Calculated properties

Calculations on SnPbHgO2Cl2 [Cm] with r²SCAN (remark: doubtful: the cell and its end members may not have kept one structure) yield an energy of mixing from Pb2HgO2Cl2 and Sn2HgO2Cl2 in the C2/m structure of -4.075 meV/atom.